Computed values

RPBE//r2SCAN+rVV10 gives the reaction H(g) + F* → HF(g) (abstraction by a radical) at a surface Si atom at a step's edge on otherwise H-passivated 4H-SiC(000-1) surface with bilayer-high steps (neighbouring Si site occupied by H, cell area 2.62 nm²) (remark: r2SCAN+rVV10 missed its lab check on barriers) an activation barrier relative to the adsorbed state of 1.21 eV, a transition-state energy relative to the separated reactants of 1.29 eV, a reverse barrier from the adsorbed products of 1.19 eV and a ΔE‡_overall, largest rise from any state to a subsequent one, desorption step included of 1.29 eV.